Simulation summary

YRu2GeSi (space group I4mm) | PET-OMat-S (machine-learned potential) | B0 143 GPa
hexagonal Ru5Ni3 (space group P-6m2) | SevenNet-0 (machine-learned potential) | B0 260 GPa